Calculated properties

According to GGA-PBEsol, Y₂SSe₂ (#12) has a formation energy from the elements of -2.0 eV/atom. At the SG4 level, intermetallic RhSn₄ (#142) (remark: doubtful: it includes the strain energy of another functional's geometry) shows a formation energy from the elements of -0.4 eV/atom.